Calculated properties

formula, space group, system, theory, work function Φ [eV]
ScMo3, "Pm-3n, #223", (110) facet, r2SCAN, 3.88
RaNiSi, C2/m, "(201) surface, no spin", r2SCAN, 3.27
WC-type RuB, -, (11-20) facet, r2SCAN, 4.29
HfHg, "P4/mmm, #123", (101) facet, r²SCAN+rVV10, 4.43